With r2SCAN, we obtain for Pt replacing Cu (PtCu) in tetragonal CZTSe in I-42m, No. 121 (1 in 10) a lattice parameter a of 5.697 Å, a lattice parameter c of 11.46 Å, a ⟨d⟩ from the doped site to its 4 NNs of 2.466 Å and a relative change in volume per atom of 0.636 %.
Calculations on monoclinic ZnHg4CdS6 in Cm, No. 8 with HSE06 yield a volume of 25 Å^3/atom.
Calculations on orthorhombic NiCuSr2GeSi in Pmm2, No. 25 with PBEsol (remark: doubtful: it relaxed to a cell whose proportions differ from the given one's by over 8%) yield a calculated VBM–CBM gap of 0.0 eV.
Calculations on Pb replacing Si (PbSi) in tetragonal yttrium disilicide (1 in 20) with r2SCAN yield an energy of substitution of 1.5 eV.
With r2SCAN, we obtain for rhombohedral AlZn2PtY4 in R-3m, No. 166 a lattice parameter a of 5.025 Å, a lattice parameter c of 24.54 Å, a mass density of 6.576 g/cm3, a mean nearest-neighbor separation of 3.002 Å and a minimum distance between any two atoms of 2.943 Å.
With r²SCAN+D3(BJ), we obtain for the orthorhombic Zr3GeO(100) surface in Cmcm, No. 63 (7.0 Å film) a calculated VBM–CBM gap of 0.0 eV.
With AM05, we obtain for orthorhombic La3B4 in Immm, No. 71 a calculated VBM–CBM gap of 0.0 eV.
Calculations on the (10-10) surface of PdF3 in P321 (6.3 Å film) with r2SCAN yield an E_vac − E_CBM of 8.0 eV.
Calculations on hexagonal Al3Co2Ti3 in P-62m, No. 189 with r2SCAN yield a density of states within about 0.2 eV of the Fermi energy of 0.415 states/eV per atom.
With r²SCAN+SOC, we obtain for the tetragonal Ga2CuPtCa(100) surface in I-4m2, No. 119 (8.2 Å film) a work function φ of 3.7 eV.
With SevenNet-0 (machine-learned potential), we obtain for orthorhombic Cs4HBr3 in Cmmm, No. 65 (remark: doubtful: it relaxed to a cell whose proportions differ from the given one's by over 8%) a ΔH_f of -1.5 eV per atom.
With MACE-MPA-0 (machine-learned potential), we obtain for V substituting for Ga in MnGaGe in P4/nmm (1 in 8) an energy of substitution of 0.2 eV.
With r2SCAN, we obtain for the O3-sodium titanium disulfide(11-20) surface in R-3m, No. 166 (13.9 Å film) a density of states within about 0.2 eV of the Fermi energy of 0.428 states/eV per atom.
Calculations on the orthorhombic AlGa4PSb4(100) surface in Imm2, No. 44 (8.5 Å film) with PBEsol yield an ionization potential (IP) of 4.6 eV.
Calculations on neutral antisite Hf on the Rh sublattice (HfRh) in tetragonal GaRh2Hf in P4/mmm, No. 123 (32-atom cell) with HSE06 yield a density of states within about 0.4 eV of the Fermi energy of 0.329 states/eV per atom.
Calculations on tetragonal AlPt5Mg4 in P4/mmm, No. 123 with HSE06 (remark: doubtful: it includes the strain energy of another functional's geometry) yield a ΔH_f of -1.0 eV per atom.
With HSE06, we obtain for the trigonal Ni2PdCo3(11-20) surface in P3m1, No. 156 (3.8 Å film) a highest spin magnetic moment among all atomic sites of 2.323 Bohr magnetons.
With r2SCAN, we obtain for Ge replacing Bi (GeBi) in cubic Bi2Na in Fd-3m, No. 227 (1 in 16) (remark: doubtful) an energy of substitution of 0.8 eV.
With AM05, we obtain for the tetragonal ZnNiPt2(100) surface in I4/mmm, No. 139 (5.8 Å film) a work function φ of 4.8 eV.
Calculations on a neutral Se-on-Bi antisite in Cu2BiInSe4 in I-42m (32-atom cell, from the pure elements) with HSE06 (remark: doubtful: it includes the strain energy of another functional's geometry) yield a defect formation energy of 2.1 eV.
With HSE06, we obtain for monoclinic Co2Ge3 in C2/c, No. 15 (remark: doubtful: it includes the strain energy of another functional's geometry) a ΔH_f of 0.1 eV per atom.
With vdW-DF3-opt2, we obtain for the tetragonal Pd3Sc2Y(101) surface in P4/mmm, No. 123 (9.4 Å film) (remark: doubtful: it includes the strain energy of another functional's geometry) a surface energy per unit area of 1.7 J m-2.
With LDA, we obtain for the hexagonal Sn2V(0001) surface in P6422, No. 181 (4.9 Å film) a density of states within about 0.2 eV of the Fermi energy of 1.103 states/eV per atom, a degree of spin polarisation around E_F of 42.30 % and a highest spin magnetic moment among all atomic sites of 2.898 Bohr magnetons.
With r2SCAN, we obtain for tetragonal Sn2AuPtSr in P4/nmm, No. 129 a calculated VBM–CBM gap of 0.0 eV.